Simulation summary

Calculations on germanium(IV) sulfide [Fdd2] (sheared by +1.5% between the [001] and [010] axes) with r2SCAN meta-GGA yield a wavenumber of the lowest-lying optical phonon at the Brillouin zone centre (negative if imaginary) of 35.50 cm^-1, a mean clamped-ion dielectric constant of 4.268 and a static refractive index n(0) averaged over directions of 2.066. Experimentally, unstrained GeS2 (orthorhombic, Fdd2) has a refractive index of 2.3 (single crystal, greatest principal value, yellow light). Calculations on KLa$_2$FeO$_6$ [R-3] with CHGNet 0.3.0+D3(BJ) (machine-learned potential) yield a wavenumber of the lowest-lying optical phonon at the Brillouin zone centre (negative if imaginary) of 116.1 cm^-1.